Calculated properties

r2SCAN run on ThHg2 (space group P63/mmc) finished: width of the hyperbolic frequency range = 0.00 eV, average imaginary part of the interband relative permittivity (800–2500 nm) = 37